DFT results

A neutral Al vacancy in Ti2AlC MAX phase (space group P63/mmc) (32-atom cell, from the pure elements) was studied in SCAN (remark: doubtful: it includes the strain energy of another functional's geometry), where its defect formation energy equals 3.19 eV. Within PET-MAD-S 1.6 (machine-learned potential), a neutral Li vacancy in LiYS2 (space group R-3m) (28-atom cell, from the pure elements) is found to have a defect formation energy of 3.40 eV.